hybrid DFT (HSE06) gives CeTcH4 in Ama2 a calculated band gap of 1.77 eV.

DFT (r2SCAN) predicts that Mg3Fr4H10 in No. 64 has an avg. Bader charge (Fr) of 0.78 e, an avg. Bader charge (Mg) of 1.65 e and an avg. Bader charge (H) of -0.81 e.

r2SCAN+rVV10 gives In2BaAs in No. 99 a per-atom electron population of the occupied Ba(5p) states of 6.0, a Ba 5p-band center vs. EF (occupied states) of -13.99 eV, a per-atom electron population of the occupied In(5s) states of 1.4, an In 5s-band center vs. EF (occupied states) of -4.97 eV, a per-atom electron population of the occupied In(5p) states of 1.9 and a per-atom electron population of the occupied As(4s) states of 1.7.

r2SCAN shifted to the HSE06 gap predicts that Dy2CuB8O16 in P21/c (remark: 4f levels left out) has a lowest photon energy with direct absorption coefficient α_dir ≥ 1 μm⁻¹ of 5.88 eV, a calculated blueshift of the absorption onset from the bandgap of 1.30 eV, a lowest photon energy with direct absorption coefficient α_dir ≥ 10 μm⁻¹ of 6.35 eV, an α at 589 nm (direct transitions only) of 0.00 per μm and an ideal solar cell efficiency η (thickness L = 0.5 μm, direct absorption) of 0.0 %.